DFT results

Calculations on rhombohedral Pd2 Y3 (R-3) with r2SCAN+rVV10 yield a formation energy of -0.72 eV per atom.

With r2SCAN, we obtain for tetragonal Li3 Mo1 O4 (I-42m) a formation energy of -2.21 eV per atom.

With r2SCAN, we obtain for monoclinic O3 Pd1 Sr2 (C2/c) a formation energy of -2.28 eV per atom.

With r2SCAN+rVV10, we obtain for rhombohedral Cl6 Mg1 Rb4 (R-3c) a formation energy of -2.30 eV per atom.